According to r²SCAN+DMFT at 600 K, paramagnetic, Sc2TiN3 (space group P-3m1) (double counting: following, bands: r2scan, kelvin: 600) has a gap in the paramagnetic DMFT spectral function of 0.0 eV, a mass renormalisation factor within DMFT of 1.12 and an instantaneous local moment from dynamical mean-field theory of 1.354 Bohr magnetons. At the DFT-PBEsol level, rhombohedral Mg2Ti5C3 (space group R-3m) shows a ΔHf of -0.60 eV atom⁻¹. At the DFT-r2SCAN level, trigonal Mg2ZnP2 (space group P3m1) shows a theoretical density of 3.19 g/cm3, an energy above the convex hull of competing phases of 15 meV/atom and a cohesive energy of the solid of 2.97 eV atom⁻¹. At the revTPSS level, tetragonal CaNiIn5 (space group P4/mmm) shows a magnetic moment of 0.00 μB per atom. At the r²SCAN+DMFT at 600 K with a fixed double counting level, monoclinic Ca2PtSi2 (space group C2/m) shows a relative DMFT spectral weight of the magnetic ions at the poorer gap edge (taken as 0 for no gap or a gap set by a wide band) of 0.00 %. According to DFT-r2SCAN, trigonal Mn6Co5Ga (space group P3m1) has a theoretical density of 8.05 g/cm3, an energy above the convex hull of competing phases of 41 meV/atom, a cohesive energy of the solid of 4.00 eV atom⁻¹ and a N(EF) of 0.44 per eV per atom. According to DFT-r2SCAN, a (120)-oriented hexagonal TiFeSi surface (space group P-62m) has a surface energy σ of 2.47 J/m2. According to r²SCAN+U+rVV10, Mn3(SeO3)4 (space group P21/c) has a B0 of 43 GPa. According to DFT-r2SCAN, tetragonal Ti4Ni4Ge7 (space group I4/mmm) has a mean atomic volume of 14.0 Å³/atom. According to DFT-r2SCAN, monoclinic Mn3As2 (space group C2/m) has a calculated bandgap energy of 0.00 eV. At the DFT-r2SCAN level, Mg2ZnSe2S (space group Cmc21) shows a theoretical density of 3.53 g/cm3, an energy above the convex hull of competing phases of 30 meV/atom and a cohesive energy of the solid of 3.45 eV atom⁻¹. At the r²SCAN+D4 level, NiAs-type ScTe (space group P63/mmc) shows a theoretical density of 5.65 g/cm3, an energy above the convex hull of competing phases of -15 meV/atom and a N(EF) of 0.68 per eV per atom. Measurements on ScTe (P63/mmc) find a density of 5.65 g/cm³ (hexagonal, 298 K). According to DFT-r2SCAN, rhombohedral ScAsO3 (space group R3m) has a magnetic moment of 0.00 μB per atom. According to DFT-r2SCAN, a (101)-oriented tetragonal Ba3Bi2O6 surface (space group I4/mmm) has a surface energy σ of 0.26 J/m2. According to diffusion Monte Carlo on cohesion (with LDA's fixed nodes, against r²SCAN), monoclinic CaC5H2O4N2·H2O (space group P21/c) has a diffusion Monte Carlo correction to the cohesive energy of -0.09 eV atom⁻¹. At the the RPA on the bulk modulus (on r²SCAN's orbitals) level, Cu3VTe3Se (space group R3m) shows a B_RPA of 35.3 GPa. At the r²SCAN+rVV10, Reuss's bound at 300 K level, cubic CaTh3N4 (space group Pm-3m) shows a r2SCAN-calculated K_Reuss at 300 K of 168.7 GPa. At the DFT-r2SCAN level, GaAlP2 (space group P-4m2) shows a B0 of 89 GPa. According to r²SCAN+U, monoclinic V2Mo2O11 (space group C2/m) has a theoretical density of 3.86 g/cm3 and an energy above the convex hull of competing phases of 30 meV/atom. According to PBEsol+DMFT at 600 K with a fixed double counting, Ni3N (space group P6322) has a relative DMFT spectral weight of the magnetic ions at the poorer gap edge (taken as 0 for no gap or a gap set by a wide band) of 0.00 %. According to DFT-HSE06, orthorhombic LiCaSb (space group Pnma) (temperature: 300) has a lattice thermal conductivity along the c axis at 300 K (BTE, HSE06) of 2.77 W m⁻¹ K⁻¹. According to DFT-PBEsol, tetragonal Sr2Co4GaSi3 (space group P4mm) has a B0 of 86 GPa. According to DFT-r2SCAN, a (310)-oriented tetragonal Y3Cu2 surface (space group P4/mbm) has a WF of 3.27 eV. At the AFQMC on cohesion (against r²SCAN) level, AlGeP (space group P3m1) shows an AFQMC correction to the cohesive energy of 0.13 eV atom⁻¹.